First-principles data

SiGe5P6, two-dimensional structure
functional: PET-OMAD-S (machine-learned potential)
energy of mixing from GeP and SiP as such sheets: 1.386 meV/atom

Si5GeP6, sheet
functional: MACE-MPA-0 (machine-learned potential)
energy of mixing from GeP and SiP as such sheets: -1.041 meV/atom